We ran r2SCAN meta-GGA on Ba2Zn3Si4 in C2/m and found that its resistivity–mean free path product along the worst axis is 109 ×10⁻¹⁶ Ω m².
We ran r2SCAN+rVV10 on Sr2PdSb2 in C2/m and found that its resistivity–mean free path product along the worst axis is 109 ×10⁻¹⁶ Ω m².
When Zr₃IrPd₂ in Cmmm, #65 is calculated with r2SCAN meta-GGA, the resistivity–mean free path product along the worst axis is 18.6 ×10⁻¹⁶ Ω m².
We ran r2SCAN meta-GGA on MgCu₃Au₄ in Pmma, #51 and found that its resistivity–mean free path product along the worst axis is 11.4 ×10⁻¹⁶ Ω m².
We ran r2SCAN meta-GGA on Ca₂Mg₆Ge₃ in P6̄2m, #189 and found that its resistivity–mean free path product along the worst axis is 59.3 ×10⁻¹⁶ Ω m².
We ran r2SCAN meta-GGA on K₃Na₂ZnF₉ in P3̄m1, #164 and found that its resistivity–mean free path product along the worst axis is 264 ×10⁻¹⁶ Ω m² and its transport spin polarization P_t is -100 %.
We ran r2SCAN meta-GGA on Rb in I4₁/amd, #141 and found that its resistivity–mean free path product along the worst axis is 28.9 ×10⁻¹⁶ Ω m².
When HfZr2Ni2Pt2As4 in Pm is calculated with r2SCAN meta-GGA, the resistivity–mean free path product along the worst axis is 154 ×10⁻¹⁶ Ω m².
We ran r2SCAN meta-GGA on Sr3AgSi2 in Pnma and found that its resistivity–mean free path product along the worst axis is 109 ×10⁻¹⁶ Ω m².
We ran r2SCAN meta-GGA on Ba₂Zn₂Ga in C2/m, #12 and found that its resistivity–mean free path product along the worst axis is 31.3 ×10⁻¹⁶ Ω m² and its transport spin polarization P_t is 8 %.
We ran r2SCAN meta-GGA on NbRh₃Sn₂ in Imma, #74 and found that its resistivity–mean free path product along the worst axis is 65.1 ×10⁻¹⁶ Ω m².
When trigonal V₆C₅ is calculated with r2SCAN meta-GGA, the resistivity–mean free path product along the worst axis is 31.3 ×10⁻¹⁶ Ω m².
When Na₂PaPuS₄ in P2/m, #10 is calculated with r2SCAN meta-GGA, the resistivity–mean free path product along the worst axis is 238 ×10⁻¹⁶ Ω m² and the transport spin polarization P_t is 100 %.
When MgPd₆Ga₅ in Cmmm, #65 is calculated with r2SCAN meta-GGA, the resistivity–mean free path product along the worst axis is 10.5 ×10⁻¹⁶ Ω m².
When TaNbRhAu in P4mm is calculated with r2SCAN meta-GGA, the resistivity–mean free path product along the worst axis is 23.6 ×10⁻¹⁶ Ω m².
We ran r2SCAN meta-GGA on YPd₃Ge₂ in P6₃/mmc, #194 and found that its resistivity–mean free path product along the worst axis is 32.9 ×10⁻¹⁶ Ω m².
We ran r2SCAN meta-GGA on Pd₈Cu₃Au₈ in P1̄, #2 and found that its resistivity–mean free path product along the worst axis is 14.5 ×10⁻¹⁶ Ω m².
We ran r2SCAN meta-GGA on Au₃Zn₂ in Fdd2, #43 and found that its resistivity–mean free path product along the worst axis is 14.7 ×10⁻¹⁶ Ω m².
When DyMn₂Ge₂ in I4/mmm, #139 is calculated with r2SCAN meta-GGA, the resistivity–mean free path product along the worst axis is 37.8 ×10⁻¹⁶ Ω m².
When Hf₂FeSi₂ in P4/mbm, #127 is calculated with r2SCAN meta-GGA, the resistivity–mean free path product along the worst axis is 24.3 ×10⁻¹⁶ Ω m².
When TaPd₉Al₂ in P4/mmm, #123 is calculated with r2SCAN meta-GGA, the resistivity–mean free path product along the worst axis is 26.9 ×10⁻¹⁶ Ω m².
We ran r2SCAN+rVV10 on PdInTe₄ in C2/m, #12 and found that its resistivity–mean free path product along the worst axis is 19.7 ×10⁻¹⁶ Ω m².
When Mn₆FeIr in P4/mmm, #123 is calculated with r2SCAN meta-GGA, the resistivity–mean free path product along the worst axis is 20.5 ×10⁻¹⁶ Ω m² and the transport spin polarization P_t is -29 %.
When Sc₆CP₃ in P2₁/c, #14 is calculated with r2SCAN meta-GGA, the resistivity–mean free path product along the worst axis is 38.5 ×10⁻¹⁶ Ω m².